Calculated properties

When La12Ni6Au (Im-3) is calculated with r2SCAN meta-GGA, the ε<sub>2</sub>^inter(0.5 eV) is 103, the ε<sub>2</sub>^inter(0.75 eV) is 67, the ε<sub>2</sub>^inter(1 eV) is 55, the ε<sub>2</sub>^inter(1.25 eV) is 35, the ε<sub>2</sub>^inter(1.5 eV) is 29 and the ε<sub>2</sub>^inter(2 eV) is 17.